Computed values

| Crystal | Symmetry | Case | Method | Remark | Result |
|---|---|---|---|---|---|
| diamond-cubic Ge | Fd-3m | Co on Ge's site, at the measured lattice, charge 0, spin 1/2, about C3v symmetry, nucleus: Ge with 4 Ge at 2.45 Å, 6.18 Å from the atom with the most spin, mean of 3 alike | PBEsol on HSE06 geometries | another electronic state than HSE06's; may be spin-contaminated; the isotropic part lacks core polarization | isotropic ⁷³Ge hyperfine constant -11.4 MHz; ⁷³Ge axial hyperfine parameter b (defined by A∥ = a + 2b) -0.36 MHz |
| SiH3SiH2 adsorbed on Co/Si-terminated CoSi(100) precovered with 1.3 iPr-amd per nm² | - | 1.56 nm² cell, iPr-amd: N,N'-diisopropylacetamidinate | optB88-vdW//rev-vdW-DF2 | the same calculation in rev-vdW-DF2 missed its lab check on clean surfaces | energy of formation from SiH4(g) and H2(g) -2.26 eV |
| periclase (magnesia) | - | complex of a N substitutional on O and a N substitutional on O, charge -1, spin 1/2, about D2h symmetry, nucleus: N with 6 Mg at 2.09 to 2.12 Å, part of the defect and with the most spin, mean of 2 alike | HSE06 | - | ¹⁴N isotropic hyperfine coupling constant 16.3 MHz; ¹⁴N dipolar HFCC A_dip (A∥ = A_iso + 2A_dip) 21.5 MHz; ¹⁴N nuclear quadrupole coupling constant 3.87 MHz; η_EFG 0.04; N↑ − N↓ in the atom's Voronoi cell 0.447 electrons; integrated s spin density inside the atomic PAW sphere 0.012 electrons |
| a 6-atom Re cluster on Ag(111) | - | lowest form found, unreacted with the surface | RPBE | the same calculation in r2SCAN+rVV10 missed its lab check | cluster binding energy per atom vs. separated adatoms on the surface (positive = bound) 3.19 eV; formation energy per atom relative to the bulk metal 2.41 eV; E_b/n relative to isolated gas-phase atoms (positive = bound) 4.63 eV; splitting energy into 4-atom + 2-atom adsorbed clusters 5.67 eV; splitting energy into 3-atom + 3-atom adsorbed clusters 6.02 eV |
| *C2H6 → *C2H5 + *H on Mo5Si3(110) (Si-terminated) | - | - | RPBE//rev-vdW-DF2 | not checked against measurements | reaction energy with each species adsorbed separately -0.05 eV |
| Ga on Ta's site in amorphous TaB2 | - | mean over sites | PBEsol on r2SCAN geometries | not checked against measurements; a learned potential made the glass; only 2 sites gave a value; sites were chosen for an easy hop of the host's atom | impurity–vacancy binding energy with a neighboring V_Ta (positive values mean attraction) 0.36 eV |
| amorphous mixed oxide of indium, gallium and zinc in the atomic proportions 2:1:3 | - | In atom (neighbours O at 2.06, 2.09, 2.11, 2.23 and 2.23 Å; nearest metal Ga at 3.00 Å; 3.19 Å from the defect) at an O vacancy with one H 3.5 Å away (charge 0; as H on metal; the missing O was bonded to 1 Ga and 3 Zn; the metals nearest to the vacant site are Zn at 1.6 Å, Zn at 2.0 Å, Zn at 2.0 Å, Zn at 2.2 Å and Zn at 3.2 Å) | r2SCAN | not checked against measurements; a learned potential made the glass; this method's Ga and In couplings were 30 to 70% too small in two measured radicals; the isotropic part lacks core polarization; this form is never the stable one in HSE06 | isotropic hyperfine parameter a for In-115 85.0 MHz; principal hyperfine parameter A_ii of ¹¹⁵In (smallest in magnitude) 76.0 MHz; middle eigenvalue of the In-115 hyperfine matrix (ordered by magnitude) 77.0 MHz; ¹¹⁵In hyperfine coupling tensor principal component (largest in magnitude) 102 MHz |
| wurtzite gallium(III) nitride | #186 | complex of a Cd substitutional on Ga and a Ga monovacancy, spin-polarized, total moment 1 μB at charge state +1 and 0 μB at charge state 0 | r2SCAN + one-dimensional multiphonon theory with HSE06 coupling | the same atoms are lower as another defect; from an extrapolated curve; such values missed their lab check badly, and real capture can be far faster | hole capture cross section by direct multiphonon emission at 300 K for the defect in charge state 0 4.9e-15 cm² |
| H3PO4 attack on a WO2(OH)-OWO2OH cluster representing WO3 with W–O bond rupture in aqueous medium | - | no extra explicit H2O, [etchant] = 1 M, pathway where the new group coordinates to the metal first | PBE0-D3(BJ)/SMD//B3LYP-D4 | this method missed its lab check; rough, as its top isn't a saddle; the metal has fewer neighbors than in many solids, so may react far more easily than its film; the metal may hold too few waters; ωB97M-V's barriers on metals are below measured ones; forms with a further bridge, which can be much lower, were left out | Gibbs free energy barrier at 25 °C (largest rise from the reactants or any preceding minimum) 24.9 kJ/mol; lg(k/s⁻¹) per bond from Eyring theory at 25 °C and c(etchant) = 1 mol/L 8.4 |
| vitreous Al2SiO5 | - | reaction Si-O + HCl → Si-Cl + H-O of one molecule with one Si-O bond, one bond chosen as representative, 1.61 Å long, coordination 4 O at the attacked Si and 2 Si at the leaving O, angle at that O 144° | PBE0-D3(BJ) on r2SCAN+rVV10 geometries | not checked against measurements; a learned potential made the glass; other bonds change too; the search is unsure in glasses with a metal; includes a lasting rearrangement of the glass | E(pre-reaction complex) − E(empty glass) − E(free molecule) -0.36 eV |
| borophosphosilicate glass with three B and two P to 14 Si (modelled as Si28B6P4O75) | - | reaction B-O + H2S → B-SH + H-O of one molecule with one B-O bond, at one 1.37 Å bond picked for a low transition state, with the attacked B bonded to 3 O, and the leaving O to 1 B and 1 Si at an angle of 127° to the bond, in the product | r2SCAN+rVV10 | the glass is a bond-switching model | Bader charge on the attacked B atom 2.24 e; net Bader charge on the departing O -1.48 e; QTAIM charge of the molecule's S atom -0.59 e; Bader charge on the transferred H atom 0.67 e |
| thermal atomic layer deposition of W on W(110) from WO2Cl2 and HCHO, with WO2Cl2 dosed first | - | doses: 10 Pa for 2 s then 100 Pa for 10 s, with 5 s purges | a mean-field microkinetic model on RPBE//rev-vdW-DF2 (worse than guessing on published processes) | this model missed its lab check; saturation is unsure, as dense layers rebuild the surface; no growth of W, with solid C favoured; that may be false, as this functional puts deposition too far uphill | net W atom uptake per ALD cycle at 100 °C 0.00 atoms/nm² |
| a Si vacancy near the interface of pseudomorphic Ge on Si(001) | - | 2.1 Å into the Si from interface 1, at a site bonded to 4 Si, Fermi level at the VBM of Ge, against Si | r2SCAN | one site in one model; the defect moves or rebonds away from this site; not checked against measurements | defect formation energy in charge state -1 2.84 eV |
| bilayer of a-HfO2 on top of a-InGaZnO4 | - | O atom (bonded to 1 Ga at 1.80 Å, 1 Hf at 1.98 Å and 1 In at 2.23 Å; 2.2 Å from the defect's centre; 0.8 Å into the amorphous InGaZnO4 from the interface) at an O vacancy (charge +2; 0.9 Å into the amorphous InGaZnO4 from the interface) in a stack | r2SCAN ΔSCF on HSE06 geometries | atoms' shifts narrowly missed their lab check; one small model of the interface; includes a wider rearrangement of the stack | O 1s CLS vs. mean BE inside defect-free a-InGaZnO4 0.23 eV |
| Os (osmium) | #194 | Ir diffusion via vacancies, substituting for Os, as a complex with a vacant Os site | RPBE on r2SCAN geometries | the same calculation in r2SCAN missed its lab check on differences between solutes | E_a for diffusion, equilibrium c_v 5.91 eV; diffusion activation energy at constant vacancy concentration 2.84 eV |
| w-aluminium nitride | - | complex of a Sc substitutional on Al and an Al monovacancy, charge 0, spin 3/2, about Cs symmetry, nucleus: Al with 4 N at 1.87 to 1.89 Å, 1.87 Å from the atom with the most spin, mean of 2 alike, the lower in isotropic coupling's size of 2 such | HSE06 | - | e²qQ/h of ²⁷Al -2.54 MHz; η_EFG 0.84; N↑ − N↓ in the atom's Voronoi cell -0.001 electrons; integrated s spin density inside the atomic PAW sphere -0.003 electrons; PAW-sphere p spin population of the atom -0.004 electrons; d-projected spin magnetization within the atom's PAW sphere 0.004 electrons |
| interstitial H atom close to the interface of a-Al2O3 with bixbyite-type In2O3(001) | - | 4.9 Å into the amorphous Al2O3 from interface 2, bonded to 1 O at charge +1, bonded to 2 Al at charge -1, Fermi level at the VBM of bixbyite In2O3, against H2 molecules | HISS | one site in one model; its depth differs with its charge; not checked against measurements | defect formation energy in charge state -1 5.37 eV |
| a single Co adatom on two layers of pseudomorphic Cu on Ir(111) | - | - | r2SCAN+rVV10 | the added element's arrangement is assumed | nearest Cu neighbor distance at the minimum-energy binding site 2.30 Å; Δz from the clean surface's topmost atom, at the most stable binding site 1.12 Å; Bader charge at the most stable site 0.16 e; size of the adatom's Hirshfeld spin moment at its lowest-energy binding site 2.12 Bohr magnetons; energy in the hcp hollow less that in the fcc hollow -0.042 eV |
| cation-deficient wurtzite Al0.75Sc0.25N with 2.08% of cation sites vacant to compensate Si on 6.25% of cation sites | - | Al32Sc12Si3N48 SQS (one configuration), (0001) film strained biaxially by -1%, homogeneous +P to -P or reverse switching through the layered hexagonal structure | LDA | the same calculation in r2SCAN+rVV10 missed its lab check; real films switch at far lower fields | intrinsic coercive field from the maximum slope of the switching path, forward 28.2 MV/cm; intrinsic coercive field from the maximum slope of the switching path, backward 29.2 MV/cm |
| Rh(CH2CHCH2)3* → Rh(CH2CHCH2)2* + CH2CHCH2* on CO/Rh(111) (CO precoverage = 7.6 nm⁻²) | - | periodic surface cell of 1.57 square nanometres | RPBE//rev-vdW-DF2 | the path may rise further; any barrier to entering the layer is left out; only an estimate, as no saddle converged | transition-state energy relative to the gas-phase reactant 0.62 eV |
| amorphous In-Ga-Zn oxide (In:Ga:Zn = 1:3:6) | - | O atom (bonded to 1 In, 2 Ga and 1 Zn; 2.73 Å from the defect) at an O vacancy (charge +2; the missing O was bonded to 1 Ga and 2 Zn; nearest metals Zn at 2.3 Å, Zn at 2.4 Å, Ga at 2.5 Å, Zn at 2.9 Å and Ga at 3.0 Å) | LAK on r2SCAN geometries | such values missed their lab check; a learned potential made the glass | nuclear quadrupole coupling constant C_Q of ¹⁷O 1.70 MHz |
| underdense amorphous InGaZnO4 of density 5.53 g/cm³ | - | O atom (bonded to 1 In and 3 Zn; 3.12 Å from the defect) at interstitial H (charge +1; as a hydroxyl; nearest metals Zn at 2.4 Å, Ga at 2.7 Å, Zn at 2.8 Å, Ga at 2.8 Å and Zn at 2.9 Å) | HSE06 on r2SCAN geometries | such values missed their lab check; a learned potential made the glass | nuclear quadrupole coupling constant C_Q of ¹⁷O 3.06 MHz |
| [Sb(H3SiO4)(OH)2] in water | - | trigonal pyramidal, singlet, ligand bound by 1 O, protonated at O ×3; ligand, in any protonation state: silicate | B3LYP-D4/C-PCM with no outer waters | - | highest ν_harm 3813 cm^-1 |
| unsupported (101) thin film of I41/amd anatase TiO2 with a thickness of 6 metal-atom layers | - | 2×1 cell, bare, 1 La on Ti sites and 1 F on O sites per 39 Å² cell, dopants in the outermost cation layer | r2SCAN+rVV10 | not checked against measurements | mean doping-induced bond-vector change in cation layer 1 from the dopant-side face 0.37 Å; mean doping-induced bond-vector change in cation layer 2 from the dopant-side face 0.10 Å; mean doping-induced bond-vector change in cation layer 3 from the dopant-side face 0.04 Å; mean doping-induced bond-vector change in cation layer 4 from the dopant-side face 0.02 Å; mean doping-induced bond-vector change in cation layer 5 from the dopant-side face 0.01 Å; mean doping-induced bond-vector change in cation layer 6 from the dopant-side face 0.01 Å |
| wurtzite AlN with Be on 8.33% of the cation sites and Si on 8.33% of the cation sites | - | stress-free, one quasi-random Al40Be4Si4N48 cell, uniform polarization reversal through the layered hexagonal structure | r2SCAN+rVV10 | - | mean displacement of the anion sublattice relative to the cation sublattice 1.161 Å; path-averaged effective charge of an anion -2.98 e |
| hydroxylated m-HfO2(-111) with 2.3 terminal and 2.3 bridging OH groups per nm² | - | band of the O-Si stretch of SiH bonded to Hf and two O (one mode per cell) at the reacting site after the step O-H* + SiH3(NSi2H6) → O-SiH3* + disilazane, slab model with a cell area of 1.3 nm² | r2SCAN+rVV10 | not checked against measurements; the product may have lower forms | out-of-plane IR intensity per cell 37 km/mol |
| AlI3 on Al/Sc-terminated Al3Sc(111) with preadsorbed Cp (3.0 nm⁻²) | - | periodic surface cell of 2.03 square nanometres | rev-vdW-DF2 | this method missed its lab check on clean surfaces; an adsorbed state may be short-lived; may include a further rebuilding of the surface | adsorption energy E_ads (negative = bound) -1.10 eV |
| oxygen vacancy in amorphous In–Ga–O (In:Ga = 3:1) | - | mean of the values at the individual sites | r2SCAN + transition-state theory | a learned potential made the glass; not checked against measurements; leaves out hops that are too fast for the theory, which lowers the mean | log10(k/s⁻¹) for the lowest-barrier vacancy jump at 100 °C, q = +2 5.9 |
| ordered Ga0.25Al0.75P | #215 | In substitutional on Al, ordered phase of the alloy | r2SCAN | - | net atomic charge of In from Bader analysis, defect charge state 0 0.96 e |
| interstitial O near the interface of monoclinic HfO2(001) on amorphous SiO2 | - | 0.3 Å into the monoclinic HfO2 from interface 2, bonded to 2 Si at charge +2, bonded to 2 Si at charge -2, Fermi level at the VBM of monoclinic HfO2, against O2 molecules | HISS | one site in one model; the defect moves or rebonds away from this site; not checked against measurements | defect formation energy in charge state +2 -2.71 eV; defect formation energy in charge state 0 0.86 eV; defect formation energy in charge state -1 4.18 eV; defect formation energy in charge state -2 6.98 eV |
| Al(CH3)3* → Al(CH3)2* + CH3* step on Al-terminated Al3Ta(110) already holding 3.6 N(CH3)2* per nm² | - | periodic surface cell of 1.4 square nanometres | harmonic transition-state theory on rev-vdW-DF2 | this method missed its lab check on clean surfaces' barriers; the saddle has no imaginary mode on a rigid slab; the layer rearranges into a higher form than its reference, and a lower one may exist; the barrier may be too low, as DFT didn't follow the whole path; the saddle is mainly another motion than the bond's breaking | log10 of the reactive sticking coefficient at 300 °C, neglecting site blocking by the layer -9.7 |
| α-quartz SiO2(0001) surface at a geminal hydroxyl coverage of 9.7 nm⁻² | - | Cl atom (bonded to In; one of 3 alike) of intact adsorbed InCl3, at a coverage of 0.70/nm² | PBEsol ΔSCF on r2SCAN+rVV10 geometries | its lab check passed, but had no case like this | binding energy E_b of the chlorine 2p3/2 level with respect to the vacuum level of the surface without adsorbates (calibrated to one measured line) 204.54 eV |